DFT results

Compound & Symmetry & Functional & Remark & E_f [eV atom⁻¹] \\
\hline
Fe3Ni2 & P-3m1 & MACE-MPA-0 (machine-learned potential) & - & 0.3 \\
CsAu2Br3 & Cmcm & PBEsol & - & -0.7 \\
CsRb2TcO4 & I-42m & SCAN & doubtful: it includes the strain energy of another functional's geometry & -1.8 \\
InGeSb & R3m & PBEsol & - & 0.1 \\